First-principles data

With a collision-limit estimate on ωB97M-V//PBE0-D3(BJ), we obtain for the gas-phase reaction [AlEtCl2]2 → 2 AlEtCl2 (remark: not checked against measurements) a log10 of an upper bound on the high-pressure rate constant in s⁻¹ at 200 °C of 5.4, a log10 of an upper bound on the high-pressure rate constant in s⁻¹ at 300 °C of 7.9 and a log10 of an upper bound on the high-pressure rate constant in s⁻¹ at 400 °C of 9.7.

Calculations on an adatom of O on free-standing monolayer h-BN with HSE06 (remark: such sites, shapes and spins missed their lab check) yield an overall spin moment when the charge is +1 of 1 Bohr magnetons, a d(O–B) to the nearest neighbour at q = +1 of 1.36 Å, a Bader partial charge on the O atom, cell charge +1 of -1.61 e, an overall spin moment when the charge is 0 of 0.0 Bohr magnetons, a d(O–B) to the nearest neighbour at q = 0 of 1.44 Å and a Bader partial charge on the O atom, cell charge 0 of -0.86 e.

With r²SCAN+rVV10, we obtain for the band of the symmetric C-H stretch of CH2 bonded to C and N (mixed with the antisymmetric C-H stretch of CH3 bonded to C; the higher in wavenumber of 2 such; one mode per cell) at the reacting site after the step Hf(NEtMe)4 → Hf(NEtMe)3* + NEtMe* on bare α-quartz SiO2(0001), closed by siloxane bridges (A_cell = 1.4 nm²) (remark: such values missed their lab check in r2SCAN+rVV10; the product may have lower forms) a harmonic vibrational wavenumber ν̃ of 3113 cm^-1, a Morse-corrected vibrational frequency of 2987 cm^-1 and an ω_harm (D in place of H) of 2264 cm^-1.

Calculations on CH3CNC(CH3)NC(CH2)CH2 adsorbed on Ni-terminated δ-Ni2Si(100) (axes b < a < c) with r²SCAN+rVV10//rev-vdW-DF2 (remark: the same calculation in rev-vdW-DF2 missed its lab check) yield a formation energy relative to CH4(g), NH3(g) and H2(g) of 7.90 eV.

Calculations on an In atom (bonded to 5 O; 3.52 Å from the defect) at interstitial H (charge +1; as a hydroxyl; nearest metals Zn at 2.2 Å, Zn at 2.5 Å, In at 2.6 Å, In at 2.7 Å and Ga at 2.9 Å) in amorphous indium gallium zinc oxide with an atomic ratio of In:Ga:Zn = 5:1:6 with r²SCAN (remark: not checked against measurements; a learned potential made the glass; without the cell's charged background, about 0.2 eV higher per unit of positive charge; with the core hole its sign may differ) yield an initial-state In 1s core-level shift (CLS) from the mean In binding energy in the defect-free film of 0.32 eV and a change in the atom's initial-state In 1s binding energy on introducing the defect of 0.10 eV.

Calculations on interstitial H near the interface of amorphous SiO2 on amorphous InGaZnO4 (5.7 Å into the amorphous SiO2 from interface 1, bonded to 1 O at charge +1, bonded to 1 Si at charge -1) with HISS (remark: one site in one model; includes a wider rearrangement of the stack; its depth differs with its charge; the same calculation in HSE06 missed its lab check) yield a U_eff (q = 0) of -2.49 eV.

With DD-r²SCAN, we obtain for Ag substituting for Si (Ag(Si)) in β-silicon nitride (ground-state structure at each charge state q) (remark: the supercell may bias an open shell's anisotropy; not checked against measurements) a lowest diagonal component of the elastic dipole tensor in its principal axes, for charge state -2 and a Fermi level at the valence band edge (positive if it swells the crystal) of 16.1 eV, an intermediate principal component of the defect elastic dipole in charge state -2, Fermi energy at the valence-band maximum, positive for a defect that expands the host of 28.6 eV and a highest principal component of the elastic dipole tensor, P_max (charge state -2, Fermi level at the valence band maximum, positive for expansion of the host) of 28.9 eV.

With PBE0-D3(BJ)//ωB97X-D3(BJ), we obtain for the gas-phase dissociative electron attachment e⁻ + In(allyl)3 → In(allyl)2⁻ + allyl (remark: not checked against measurements) an Eth (thermochemical, 0 K) of -0.05 eV.

Calculations on a short-circuited capacitor of tetragonal P4mm PbTiO3(001) with Rh-terminated RhAl(001) electrodes (16 cation planes thick, ending in TiO2 below and PbO above, CsCl-type RhAl strained to fit the film, abrupt single-domain model, at the top electrode) with PBEsol on r²SCAN+rVV10 geometries (remark: the same calculation in r2SCAN+rVV10 missed its lab check; the electrode is strained by up to 7.8%; carriers spilled into the film in r2SCAN+rVV10, so barriers and fields reflect a pinned band edge, not the interface; includes any change in the interface's bonding) yield a ΔφBn on switching P from pointing toward the electrode to pointing away from it of 0.16 eV.

Calculations on I_ad on Rh(111) with r²SCAN+rVV10//rev-vdW-DF2 (remark: the same calculation in rev-vdW-DF2 missed its lab check; the slab's lower magnetic state isn't used) yield a ΔE_ads (negative for stable adsorption) of -3.62 eV and an energy of formation from HI(g) and H2(g) of -2.53 eV.

Calculations on a-Al2O3/a-In3GaZn2O8 interface with a nearby oxygen vacancy (6.6 Å into the amorphous In3GaZn2O8 from interface 2, total charge 0, reaction: the O vacancy + H2 → 2 H on its cations) with HSE06 (remark: one path at one site in one model; the H2 is bound to the site; an end point may not be fully relaxed; may include a change elsewhere in the stack; more than one step, with one saddle converged; not checked against measurements) yield an energy at the top of the minimum-energy path relative to the unreacted neutral site and isolated H2 of 2.73 eV.

Calculations on the gas-phase dissociation Mo(NtBu)2(NH2)⁻ → Mo(NtBu)(NH2)⁻ + NtBu with ωB97M-V//ωB97X-D3(BJ) (remark: not checked against measurements) yield a dissociation energy at 0 K of 4.98 eV.

Calculations on a free-standing (100) film of 6 cation layers cut from antipolar orthorhombic (Pbca) ZrO2 (indexed on a 10.1 × 5.3 × 5.1 Å cell, with 4 H2O taken up on each face per 27 Å² cell) with one-shot HSE06 on r²SCAN+rVV10 orbitals and geometries (remark: not checked against measurements; some molecules are loosely bound and turn easily; sensitive to the arrangement of H; the k-mesh can miss a band edge) yield a mean electron affinity χ of the two faces, referenced to the bulk conduction band minimum of 3.12 eV.

Calculations on the gas-phase dissociation ZnCl2(NMe3) → ZnCl2 + NMe3 with B2GP-PLYP-D3(BJ)//ωB97X-D3(BJ) (remark: not checked against measurements) yield a bond strength (BDE, 0 K) of 1.14 eV.

With r²SCAN+rVV10, we obtain for one H2 molecule in a-Ga2O3 (transition-state structure in the ring of 4 Ga and 4 O forming one cell's limiting constriction, whose centre lies 1.56 Å from the nearest atom of the undistorted network, shortest contact 1.94 Å from guest H to host O) (remark: a learned potential made the glass; for the intact gas, which may also react with the glass) a net Bader charge on the molecule of -0.03 e, a molecular bond distance d_mol of 0.737 Å, a Δr_max of the host atoms of 0.60 Å and a deformation energy of the glass of 0.64 eV.

Calculations on the first transition state in the aqueous oxidation of the Si-Si bond of SiH-Si across the dimer of a nine-atom cage cut from Si(100) and capped with H (a cluster model of silicon) by HO2⁻ (3 further explicit waters, etchant at 1 mol/L, multistep oxidation; at this point: Si-O forms) with ωB97M-V/SMD//B3LYP-D4 yield a Si(central)–Si(leaving) Wiberg index of 0.95, a net atomic charge of the silicon centre from intrinsic atomic orbitals of 0.03 e and an IAO-derived partial atomic charge on the Si being displaced of 0.21 e.